Computed values

When the reaction [C4H11O3P]* + Mo(CO)6 → [C4H11O3P]Mo(CO)5* + CO at a full inhibitor layer of butylphosphonic acid (bound by BuPO3H2 → PC4H10O3* + ½ H2; 5.4 per nm²) on bare W(110) surface (in-plane cell area 1.48 nm², pressure of the gas 10 Pa) is calculated with transition-state theory on rev-vdW-DF2//r2SCAN+rVV10 (remark: not checked against measurements; from a constrained structure, not a true saddle; with estimated vibrations), the Arrhenius activation energy of the reaction from the adsorbed state at 250 °C is 5.51 eV, the log10 of the surface reaction rate constant relative to the adsorbed state, k in s⁻¹, T = 250 °C is -43.1 and the base-10 logarithm of the reactive sticking coefficient, 250 °C is -56.5.